DFT results

* Nb₂Sr₃CS₄ (Cmmm): DFT-r2SCAN average volume per atom 25.0 Å3/atom
* Mo3C2H (P63/mmc): DFT-PBEsol net spin moment 0.00 μ_B/atom